Calculated properties

| formula | space group | method | remark | E_form [eV/atom] |
|---|---|---|---|---|
| Bi1 In4 Ni1 | P4/mmm | rev-vdW-DF2 | doubtful: it includes the strain energy of another functional's geometry | -0.01 |
| MgAgZn2 | P4/mmm | SevenNet-0 (machine-learned potential) | - | -0.12 |